Computed values

According to r2SCAN meta-GGA, tetragonal ZnAu₂Al [P4/mmm, no. 123] (keeping the MgAu₂Al lattice) has a density of states within about 0.2 eV of the Fermi level of 0.232 states/eV per atom and a mean Fermi velocity of 13.16 10⁵ m/s.

At the HISS level, monoclinic Mo₂TiSe₆ [C2/m, no. 12] (keeping the Zr₂TiSe₆ lattice) shows a density of states within about 0.2 eV of the Fermi level of 0.206 states/eV per atom.

According to optB86b-vdW, tetragonal Mg₂HfZn₃ [P4/mmm, no. 123] has a density of states within about 0.2 eV of the Fermi level of 0.375 states/eV per atom.

At the mTASK level, monoclinic NbWCN [Pm, no. 6] shows a density of states within about 0.2 eV of the Fermi level of 0.088 states/eV per atom.

At the SG4 level, tetragonal BaIn₄Ge₂Si [P4/mmm, no. 123] (keeping the BaMg₄Ge₂Si lattice) shows a density of states within about 0.2 eV of the Fermi level of 0.535 states/eV per atom.

According to r²SCAN+rVV10, monoclinic Au₃Ag₂ [C2/m, no. 12] has a density of states within about 0.2 eV of the Fermi level of 0.247 states/eV per atom.

At the HSEsol level, Nb2CuGe [P4/mmm] shows a density of states within about 0.2 eV of the Fermi level of 0.320 states/eV per atom, a mean Fermi velocity of 6.362 10⁵ m/s, a shear modulus (Hill average) of 66.12 GPa, a Young's modulus (Hill average) of 177.6 GPa, an elastic constant C11 of 218.3 GPa and an elastic constant C12 of 187.0 GPa.

At the WC level, monoclinic Sr₂ScWS₃O₃ [Cm, no. 8] (remark: doubtful: a missing or small moment may come from starting with too little spin, or none) shows a density of states within about 0.2 eV of the Fermi level of 0.258 states/eV per atom.